* an extra Be atom in amorphous W2C, relaxed from the largest voids, mean over sites: r²SCAN (remark: not checked against measurements; a learned potential made the glass; the glass settled further at some sites) solution energy relative to bulk Be -0.29 eV
* cubic AlOs (space group Pm-3m), aluminum-site cadmium (Cd_{Al}): PBEsol on r2SCAN geometries (remark: not checked against measurements) Cd impurity formation energy, referenced to bulk Cd and bulk Al 3.22 eV
* an extra Zr atom in amorphous HfO2, charge +4, Fermi level at mid-gap, mean over cells' lowest sites: r²SCAN (remark: not checked against measurements; a learned potential made the glass) solution energy relative to bulk Zr -3.87 eV, E_sol vs. isolated Zr atom -9.54 eV
* trigonal tungsten hemicarbide (space group P-31m), O at a vacancy trap on the C sublattice, energetically preferred C site, O adjacent to 4 W and 2 C, includes forming the vacancy, O2 gas as the oxygen source, removed atom going to pure carbon: r2SCAN+rVV10 on rescaled r2SCAN geometries (remark: not checked against measurements) E_sol (no ZPE) -1.20 eV, ΔE_sol (with r2SCAN ZPE correction) -1.14 eV
* hexagonal Ta5N6 (space group P6_3/mcm), tantalum-site lithium (Li_{Ta}), most favorable crystallographically distinct site: r²SCAN (remark: not checked against measurements; the ideal crystal is unstable in this method) Li impurity formation energy, referenced to bulk Li and bulk Ta -1.77 eV
* hexagonal tantalum diboride (space group P6/mmm), boron-site iron (Fe_{B}): optB86b-vdW on r2SCAN geometries (remark: not checked against measurements) Fe impurity formation energy, referenced to bulk Fe and bulk B 0.11 eV
* Ni2Al3 (space group P-3m1), Ge on Al's site, the lowest of the inequivalent sites, rich limits set by the pure elements or spontaneous vacancies, ignoring other compounds: PBEsol on r2SCAN geometries (remark: not checked against measurements) Ge impurity formation energy in the Ni-rich limit, referenced to bulk Ge -0.75 eV, Ge impurity formation energy in the Al-rich limit, referenced to bulk Ge 0.28 eV
* RhAl (space group Pm-3m), Co on Al's site: PBEsol on r2SCAN geometries (remark: not checked against measurements) Co impurity formation energy, referenced to bulk Co and bulk Al 2.35 eV
* hexagonal niobium(III) nitride (space group P-6m2), nitrogen-site platinum (Pt_{N}), rich limits from the elemental reference phases or the onset of spontaneous vacancy formation, neglecting secondary compound phases: r²SCAN (remark: not checked against measurements) Pt impurity formation energy in the Nb-rich limit, referenced to bulk Pt 6.59 eV, Pt impurity formation energy in the N-rich limit, referenced to bulk Pt 9.24 eV
* cubic TiRu (space group Pm-3m), ruthenium-site sodium (Na_{Ru}), rich limits from the elemental reference phases or the onset of spontaneous vacancy formation, neglecting secondary compound phases: optB86b-vdW on r2SCAN geometries (remark: not checked against measurements) Na impurity formation energy in the Ru-rich limit, referenced to bulk Na 4.02 eV, Na impurity formation energy in the Ti-rich limit, referenced to bulk Na 2.49 eV
* PtAl2 (space group Fm-3m), Ni on Al's site, rich limits set by the pure elements or spontaneous vacancies, ignoring other compounds: PBEsol on r2SCAN geometries (remark: not checked against measurements) Ni impurity formation energy in the Pt-rich limit, referenced to bulk Ni 0.15 eV, Ni impurity formation energy in the Al-rich limit, referenced to bulk Ni 1.44 eV
* Ta2N (space group P-31m), interstitial W: r²SCAN (remark: not checked against measurements) solution energy of W relative to bulk W 7.93 eV
* hexagonal niobium disilicide (space group P6_222), niobium-site iridium (Ir_{Nb}), rich limits from the elemental reference phases or the onset of spontaneous vacancy formation, neglecting secondary compound phases: PBEsol on r2SCAN geometries (remark: not checked against measurements) Ir impurity formation energy in the Nb-rich limit, referenced to bulk Ir 1.19 eV, Ir impurity formation energy in the Si-rich limit, referenced to bulk Ir -0.79 eV
* orthorhombic molybdenum mononitride (space group Pnma), nitrogen-site osmium (Os_{N}), rich limits from the elemental reference phases or the onset of spontaneous vacancy formation, neglecting secondary compound phases: r²SCAN (remark: not checked against measurements; the perfect host can distort, which makes this less sure) Os impurity formation energy in the Mo-rich limit, referenced to bulk Os 7.11 eV, Os impurity formation energy in the N-rich limit, referenced to bulk Os 8.14 eV
* cubic wolfram (space group Pm-3n), palladium on a lattice site (Pd_{W}), most favorable crystallographically distinct site: r²SCAN (remark: not checked against measurements) solution energy of Pd relative to bulk Pd 0.65 eV
* Nb4N3 (space group I4/mmm), Ag on N's site, the lowest of the inequivalent sites, rich limits set by the pure elements or spontaneous vacancies, ignoring other compounds: r²SCAN (remark: not checked against measurements) Ag impurity formation energy in the Nb-rich limit, referenced to bulk Ag 6.13 eV, Ag impurity formation energy in the N-rich limit, referenced to bulk Ag 8.30 eV